Computed values

| crystal | symmetry | functional | remark | theoretical VBM–CBM gap [eV] |
|---|---|---|---|---|
| VFe3N (vanadium iron nitride) | P4/mmm, no. 123 | DFT (PBEsol) | doubtful | 0.00 |
| Sr3Ti2RuO9 | P-3m1 | optB88-vdW | - | 0.00 |
| Zr2Pt2Si3Ge | Pm, no. 6 | DFT (r2SCAN) | - | 0.00 |
| ReVS3Te | Pmn2_1, no. 31 | HSE03 | - | 0.59 |